DFT results

PtRb2Te2 (space group C2/m), iron dopant on a platinum site, 1-in-7 replacement; r2SCAN+rVV10 (remark: doubtful: the moment doesn't fit the electron count, so bands are partly filled on this k-mesh); calculated widest DOS gap near the Fermi level E_F: 0.733 eV; calculated E_LUMO − E_HOMO: 0.000 eV
Hf2O (space group Pnnm), selenium dopant on an oxygen site, 1-in-8 replacement; HSE06; substitution energy E_sub: 4.7 eV
Zn4CaSi3 (space group P4/mmm), neutral zinc-on-silicon antisite defect (5-fold site), relative to the pure elements, supercell of 32 atoms; HSE06 (remark: doubtful: it includes the strain energy of another functional's geometry); energy of formation: 0.1 eV
SnAuSb (space group P3m1), neutral interstitial antimony, 27-atom simulation cell; AM05; DOS within ~0.4 eV of E_F: 0.469 states/eV per atom
AgPt5Mg6 (space group P2/m); PBEsol; lowest Γ-point phonon frequency excluding acoustic modes (imaginary reported as negative): 56.60 cm-1
AlNiRuTi (space group F-43m); LAK; DOS within ~0.4 eV of E_F: 0.672 states/eV per atom
Ta6Y3ON11 (space group Cm), far configuration; LDA (remark: doubtful: it includes the strain energy of another functional's geometry); E_int of the pair (< 0 for attraction): 1.072 eV
HfWTe4 (space group Cm); BEEF-vdW; average volume per atom: 28 Å³/atom
Au7Ag2In2 (space group C2/m), neutral Au vacancy (11-fold site), 33-atom cell, from the pure elements; PBEsol; energy of formation: 0.6 eV
Fe2YGe2 (space group I4/mmm); optB88-vdW; DOS within ~0.2 eV of E_F: 0.963 states/eV per atom; near-E_F spin polarization: -49.21 %; largest single-site spin moment (m_max): 0.548 μ_B
Ti3WRu4 (space group R-3m), (11-20) surface, 6.5 Å film; PBEsol; surface energy: 2.6 J m-2
MnFe3PdNi (space group Pm), Au substituting for Pd, 1 in 6; PET-OMat-S (machine-learned potential); substitution energy E_sub: 0.4 eV
LaBa4O5 (space group I4), (100) facet, film 4.3 angstroms in thickness; PBEsol; surface energy: 0.6 J m-2
CoSeBr (space group C2/m); r2SCAN+rVV10; average volume per atom: 21 Å³/atom
Ga3ZnCo4 (space group P4/mmm), (110) facet, film 10.0 angstroms in thickness; HSE06 (remark: doubtful: it includes the strain energy of another functional's geometry); surface energy: 2.0 J m-2
GaSc7N8 (space group C2/m), neutral vacancy on the scandium sublattice (site 2 of 4), relative to the pure elements, supercell of 32 atoms; r2SCAN+D3(BJ)-ATM; energy of formation: 10.3 eV